Compound; Symmetry; Functional; Theoretical band gap Eg [eV]
RbNaHfF₆; #163; DFT-HSE06; 9.24
Tl₂PaI₂Cl₄; #12; DFT-HSE06; 3.09